## Y₄AuAl₃ (Pmm2)
LAK results
density of states within about 0.2 eV of the Fermi energy: 0.745 states/eV per atom

## Sr2Pd4ZnGe3 (P-4m2), on the lattice of Sr2Pd4ZnSi3
OFR2 results
density of states within about 0.2 eV of the Fermi energy: 0.489 states/eV per atom

## Ag2Li2RhO4 (C2/m)
DFT (PBEsol) results
density of states within about 0.2 eV of the Fermi energy: 0.552 states/eV per atom
spin polarisation in the vicinity of the Fermi level: -49.69 %
largest local magnetic moment (spin contribution): 0.429 μB

## MnCo₂Al₄ (R3̄m)
DFT-LDA results
density of states within about 0.2 eV of the Fermi energy: 0.448 states/eV per atom
spin polarisation in the vicinity of the Fermi level: -18.27 %
largest local magnetic moment (spin contribution): 2.494 μB